r2SCAN+rVV10 gives chalcopyrite ZnSnAs$_{2}$ in #122 a shear modulus of 36 GPa and a Young's modulus of 90 GPa. In experiments on it, the Young's modulus is 98 GPa. r2SCAN+U gives orthorhombic La$_{5}$Cr$_{5}$O$_{14}$ in #26 a shear modulus of 92 GPa and a Young's modulus of 235 GPa. r2SCAN+U+rVV10 gives triclinic RaFe$_{2}$O$_{3}$(OH)$_{2}$·9H$_{2}$O in #2 a shear modulus of 14 GPa and a Young's modulus of 35 GPa. r2SCAN predicts that monoclinic BaLa$_{2}$Mn$_{3}$N$_{6}$ in #5 has a shear modulus of 54 GPa and a Young's modulus of 141 GPa. r2SCAN gives orthorhombic Ca$_{3}$AsP in #62 a shear modulus of 32 GPa and a Young's modulus of 78 GPa. r2SCAN predicts that monoclinic TaNb$_{2}$C$_{3}$ in #12 has a shear modulus of 220 GPa and a Young's modulus of 537 GPa. r2SCAN predicts that BaMnNi3ZnGaGeAs in P4/nmm has a shear modulus of 35 GPa and a Young's modulus of 90 GPa. r2SCAN predicts that Ti4Ni3Sn4 in P-43m has a shear modulus of 59 GPa and a Young's modulus of 152 GPa. r2SCAN gives rhombohedral ThZr$_{2}$Fe$_{9}$ in #166 a shear modulus of 78 GPa and a Young's modulus of 196 GPa. r2SCAN gives orthorhombic Co$_{4}$Ni$_{3}$Pd in #38 a shear modulus of 80 GPa and a Young's modulus of 213 GPa. r2SCAN+rVV10 gives Co3Mn4SiO13(OH)3 in P1 a shear modulus of 156 GPa and a Young's modulus of 381 GPa. r2SCAN predicts that tetragonal ReRu$_{2}$Ir$_{5}$ in #123 has a shear modulus of 238 GPa and a Young's modulus of 589 GPa. r2SCAN+U predicts that Mg2FeScMo2O8 in Pmma has a shear modulus of 66 GPa and a Young's modulus of 175 GPa. r2SCAN predicts that orthorhombic Ca$_{2}$BiO$_{4}$ in #55 has a shear modulus of 55 GPa and a Young's modulus of 142 GPa. PBEsol predicts that CoPd5ZnS2 in I-4m2 has a shear modulus of 46 GPa and a Young's modulus of 127 GPa. r2SCAN predicts that orthorhombic Nb$_{3}$Ni$_{2}$Si$_{3}$ in #63 has a shear modulus of 111 GPa and a Young's modulus of 285 GPa.